Calculated properties

Calculations on a single zirconium atom substituted into the molybdenum lattice 5.2 Å beneath the (111) face with rev-vdW-DF2 yield a height of the zirconium atom over the uppermost atoms of the pristine surface of -5.13 Å, a Δr(Zr) relative to the lattice site of 0.06 Å, a shortest Zr–Mo distance of 2.70 Å, a Zr Bader charge of 1.01 e and a greatest distance moved by a host atom of 0.09 Å.
Calculations on gaseous SnMe(NH2) (name: amido(methyl)tin) with binary-encounter-Bethe (BEB) theory on G0W0 levels//ωB97X-D3(BJ) (remark: not checked against measurements) yield a total electron-impact ionization cross section at 10 eV of 0.511 Å², a total electron-impact ionization cross section at 12 eV of 1.39 Å², a total electron-impact ionization cross section at 15 eV of 2.87 Å², a total electron-impact ionization cross section at 20 eV of 5.45 Å², a total electron-impact ionization cross section at 30 eV of 8.65 Å² and a total electron-impact ionization cross section at 50 eV of 10.8 Å².
Calculations on the reaction SiH2Cl2* → SiHCl2* + H* on Si-terminated CoSi2(111) precovered with 5.4 Co per nm² (1.12 nm² cell) with harmonic transition-state theory on rev-vdW-DF2 (remark: this method missed its lab check on clean surfaces' barriers; an adsorbed state may be short-lived; it may split as it lands) yield a log10 of the rate constant of the forward reaction in s⁻¹ at 200 °C of 12.8, a log10 of the rate constant of the forward reaction in s⁻¹ at 300 °C of 12.8 and a log10 of the rate constant of the forward reaction in s⁻¹ at 400 °C of 12.9.
With B3LYP-D4/C-PCM, we obtain for the first transition state in the aqueous oxidation of the Si-Si bond of SiHF2-SiH3 (a cluster model of silicon) by peracetic acid with HF (3 further explicit waters, etchant at 1 mol/L, its parts already together, multistep oxidation; at this point: Si-O forms and 3 H transfers) a r(Si–Si_leaving) of 2.345 Å, a magnitude of the unstable-mode frequency of 497 cm-1, a length of the forming Si–O bond of 2.117 Å and an angle θ between the incipient bond and the bond to the leaving group (LG) of 88 °.
Calculations on a Mg–Ti defect pair (MgSi–TiSi) in 4H-SiC (in its lowest form at each charge) with DFT-r2SCAN (remark: the spin is unsure; not checked against measurements) yield an ε(-/0) − Ev of 0.39 eV, a pressure coefficient of the (0/-1) charge transition level with respect to the valence band edge of 1 meV/GPa and a pressure derivative of the (0/-1) level depth below the conduction-band minimum of 2 meV/GPa.
Calculations on the H-decorated V_O near the interface between amorphous HfO2 and monolayer WS2 (1.1 Å into the amorphous HfO2 from interface 1) with TASK (remark: one site in one model; one charge is only metastable; the passivant doesn't stay bonded at the defect; includes a wider rearrangement of the stack; the same calculation in HSE06 missed its lab check) yield an ε(+3/+2) − E_VBM (monolayer WS2) of 4.09 eV and an ε(+3/+1) − E_VBM (monolayer WS2) of 1.89 eV.
With r²SCAN+rVV10, we obtain for interstitial O (O_i) in Bi3SbTe6 (R-3m, no. 166) (an ordered alloy) a distance between O and its nearest neighbor Sb in the 0 charge state of 2.00 Å and a distance between O and its nearest neighbor Sb in the -2 charge state of 2.07 Å.
With DFT-PBEsol, we obtain for a 4-atom Nb cluster on monolayer MoSe2 (unreacted with the surface) (remark: the same calculation in r2SCAN+rVV10 missed its lab check) an energy of the non-flat (heaped or upright) geometry referenced to the flat-lying geometry of -0.60 eV.
With r²SCAN-D4/SMD//B3LYP-D4 with no outer waters, we obtain for the aqueous conversion of [Ce(C3H3O4)(H2O)7]³⁺ (tricapped trigonal prismatic, singlet, ligand bound by 2 carboxyl O, protonated at carboxyl O) to [Ce(C3H3O4)(H2O)8]³⁺ (tricapped trigonal prismatic, singlet, ligand bound by 1 carboxyl O, protonated at carboxyl O) (balanced by liquid water; ligand, in any protonation state: malonate) (remark: not checked against measurements) a ΔG°(25 °C) of 2.8 kJ/mol.
Calculations on an O atom (bonded to 1 In and 2 Ga; 3.19 Å from the defect) at interstitial H (charge -1; as a hydroxyl; nearest metals Ga at 2.5 Å, Ga at 2.5 Å, Ga at 2.7 Å, Ga at 2.9 Å and Zn at 2.9 Å) in a-InGaZnO (In:Ga:Zn = 1:4:1) with HSE06 on r²SCAN geometries (remark: such values missed their lab check; a learned potential made the glass; metals trap two of the electrons, and in HSE06 such forms are almost never as stable as charge +1; includes a lasting rearrangement of the glass) yield a ¹⁷O C_Q of 5.55 MHz.
Calculations on scission of the In-O linkage in In(OH)2(H2O)-OSn(OH)3, a cluster model for an oxide containing In, Ga, Zn or Sn such as IGZO or ITO, by H3PO4 in water (3 further explicit waters, etchant at 1 mol/L, a path on which the metal first binds the new group) with LC-ωPBE-D3(BJ)/SMD//B3LYP-D4 (remark: this method missed its lab check; the metal has fewer neighbors than in many solids, so may react far more easily than its film; the metal may hold too few waters; ωB97M-V's barriers on metals are below measured ones; forms with a further bridge, which can be much lower, were left out) yield a per-bond log10 TST rate (rate in s⁻¹) for 1 M etchant at T = 25 °C of 5.5.
Calculations on a Ga atom (bonded to 4 O; 3.74 Å from the defect) at an O vacancy (charge +2; the missing O was bonded to 3 Ga; nearest metals Ga at 1.6 Å, Ga at 2.5 Å, Ga at 2.7 Å, Ga at 3.2 Å and Ga at 3.3 Å) in amorphous-phase Ga2O3 with HSE06 on r²SCAN geometries (remark: such values missed their lab check; a learned potential made the glass) yield a ⁷¹Ga quadrupolar coupling constant C_Q of -11.3 MHz.
With DFT-HSE06, we obtain for substitutional Pt on the Al site (PtAl) in sapphire (Al2O3) (charge -2, spin 1/2, about C1 symmetry, nucleus: O with 3 Al at 1.76 to 1.89 Å and 1 Pt at 2.02 Å, 2.02 Å from the atom with the most spin) (remark: this charge is never the stable one) a ¹⁷O isotropic hyperfine coupling constant of -6.65 MHz, an A_dip(¹⁷O) (A∥ = A_iso + 2A_dip) of -6.16 MHz, a ¹⁷O CQ of 1.77 MHz, a ηQ of 0.18, a spin density integrated over the atom's Voronoi cell of 0.037 electrons and an atomic s spin population ρs (PAW sphere) of 0.001 electrons.
Calculations on the splitting of surface-bound CH3CH2OH into surface-bound CH3CHOH and H on the iridium (111) surface already carrying 1.9 ethylcyclopentadienyl ligands per square nanometer (1.61 nm² cell) with harmonic transition-state theory on r²SCAN+rVV10//rev-vdW-DF2 (remark: the same calculation in rev-vdW-DF2 missed its lab check on clean surfaces' barriers; any barrier to entering the layer is left out) yield a log10 of the reactive sticking probability at 300 °C, assuming no blocking by the layer of -1.6.
With DFT-r2SCAN, we obtain for an O atom (bonded to 2 Ga and 1 Zn; 3.54 Å from the defect) at an O vacancy with one H 3.9 Å away (charge -1; as H on metal; the missing O was bonded to 3 Ga; the metals nearest to the vacant site are Ga at 1.3 Å, Ga at 1.5 Å, Zn at 1.8 Å, Zn at 3.2 Å and Zn at 3.3 Å) in a-GaZnO (Ga:Zn = 1:1) (remark: such values missed their lab check; a learned potential made the glass; metals trap two of the electrons) a ¹⁷O C_Q of 5.65 MHz and an asymmetry parameter η of the electric field gradient tensor of 0.27.
With RPBE//rev-vdW-DF2, we obtain for CH2CHCH(a) → C2H2(a) + CH2(a) at the Al-terminated Ni2Al3(10-11) surface (remark: not checked against measurements) a reaction energy with each species adsorbed separately of -0.25 eV.
Calculations on solid Y(thd)3(bipy) (molecular crystal, space group P-1, 2 formula units per primitive cell, hypothetical packing copied from the Dy analogue) with r²SCAN-D4//rev-vdW-DF2 (remark: the same calculation in rev-vdW-DF2 missed its lab check on differences between like compounds; melting and decomposition are ignored; this method overstates metal-organics' vapor pressures, on average over tenfold) yield a decimal logarithm of the saturated vapour pressure in Pa at 25 °C of -8.1, a decimal logarithm of the saturated vapour pressure in Pa at 175 °C of 2.2, a decimal logarithm of the saturated vapour pressure in Pa at 225 °C of 4.3, a decimal logarithm of the saturated vapour pressure in Pa at 275 °C of 5.9 and an equilibrium sublimation temperature at p = 1 Torr of 446 K.
Calculations on the gas-phase dissociative electron attachment e⁻ + ZrPh(OMe)3 → Zr(OMe)3⁻ + Ph with ωB97M-V//ωB97X-D3(BJ) (remark: not checked against measurements) yield a thermochemical threshold Eth(0 K) of 3.28 eV.
Calculations on GaN with dual cation substitution by Li (2.08%) and Si (4.17%) in the layered-hexagonal (h-BN-type) phase, layers held planar (stress-free, one quasi-random Ga45Si2LiN48 cell) with r²SCAN+rVV10 yield a mean qB(Ga) of 1.71 e, a mean qB(Si) of 3.12 e, a mean qB(Li) of 0.88 e and a mean qB(N) of -1.75 e.
Calculations on the vapor-phase conversion of MoBr4 and SiH(CH3)3 into MoHBr3 and SiBr(CH3)3 by exchange of ligands with PW6B95-D3(BJ)//ωB97X-D3(BJ) (remark: not checked against measurements) yield a transition-state enthalpy relative to the separated reactants at 298 K for the triplet pathway of 58.3 kJ/mol.
With r²SCAN+rVV10 with PBEsol's Born charges and ε∞, we obtain for BaTiO3 in the perovskite structure with 1 Y and 1 Al substituting for Ba and Ti, respectively, per 8 f.u. (one quasi-random cell, stress-free, space group Cm, pseudocubic axes a ≤ b ≤ c, single domain at 0 K and fixed strain) (remark: this method missed its lab check; the cell is polar, so this may be a frozen ferroelectric's response) a smallest eigenvalue of the static dielectric tensor of 38.6, an intermediate principal static dielectric constant of 125 and an ε_static (largest eigenvalue) of 148.
Calculations on interstitial Cd (Cd_i) in tantalum nitride (Ta2N) (P-31m, no. 162) with DFT-r2SCAN yield a Bader charge on Cd of -0.94 e, a local magnetic moment on Cd of 0 Bohr magnetons, a relaxation volume of 24.5 Å3, a d_min(Cd-Ta) of 2.45 Å and a d_min(Cd-N) of 3.17 Å.
Calculations on Cd–Te bond cleavage in Cd(OH)(H2O)2-TeH (a cluster model of CdTe) by HF in aqueous solution (3 further explicit waters, etchant at 1 mol/L, a path on which the metal first binds the new group) with PBE0-D3(BJ)/SMD//B3LYP-D4 (remark: this method missed its lab check; a structure keeps a stray imaginary mode; includes the metal's uptake of water; the metal may hold too few waters) yield a Gibbs free energy of the reactant complex relative to the separated reactants at 25 °C of -39.8 kJ/mol, an activation free energy from the separated reactants to the first transition state (Cd–F bond formation) at 25 °C of -19.6 kJ/mol, a ΔG(INT) relative to isolated reactants (bond unbroken, new metal-bound group other than H₂O, T = 25 °C) of -40.0 kJ/mol, a G(TS2) − G(separated reactants), Cd–O forming, Cd–Te breaking, 25 °C of 35.6 kJ/mol and a G_rel of the product complex (25 °C, reference: infinitely separated reactants) of 19.9 kJ/mol.
Calculations on the reaction Zr* + 4 F* + 4 CH4(g) → Zr vacancy + Zr(CH3)4(g) + 4 HF(g) at a top Zr atom (originally bonded to 6 F) on amorphous form of ZrF4 (1.39 nm² cell) with HSE06-D3(BJ)//r²SCAN+rVV10 (remark: r2SCAN+rVV10 missed its lab check on which materials etch; one site of one small amorphous model) yield an overall reaction energy, normalized per atom removed of 12.25 eV.